MgHfAs2 (P3m1) | r²SCAN | incompressibility 75 GPa
monoclinic KHf3TaSb2S12 (#3) | r²SCAN | net magnetic moment μ 0.0 μ_B/atom